First-principles data

Calculations on interstitial phosphorus in rock salt MgO (defects of charge -1 at 1 × 10²⁰ cm⁻³, no scattering by free electrons or holes) with HSE06 (partly with r²SCAN force constants) + T-matrix and Boltzmann transport (remark: the same calculation in r2SCAN missed its lab check on dopants that give free carriers; the defect's scattering is probably a little low) yield an average inverse phonon lifetime due to defects at 2 THz of 16 ns⁻¹, an average inverse phonon lifetime due to defects at 3 THz of 130 ns⁻¹, an average inverse phonon lifetime due to defects at 4 THz of 430 ns⁻¹, an average inverse phonon lifetime due to defects at 6 THz of 420 ns⁻¹, an average inverse phonon lifetime due to defects at 8 THz of 240 ns⁻¹ and an average inverse phonon lifetime due to defects at 12 THz of 320 ns⁻¹.